DFT results

r²SCAN gives a neutral N vacancy (site 2 of 2) in Zr4N3 (space group C2/m) (42-atom cell) a mean density of states in a window of roughly ±0.4 eV centred on EF of 0.398 states/eV per atom.
r²SCAN gives HfZr5P2As2 (space group Cm) a density ρ of 6.986 g/cc, an average nearest-neighbor distance ⟨dNN⟩ of 2.597 Å, an a-axis length of 12.23 Å, a cell parameter along the b axis of 3.613 Å, a unit-cell parameter c of 9.105 Å and an angle β between the conventional lattice vectors a and c of 90.37 degrees.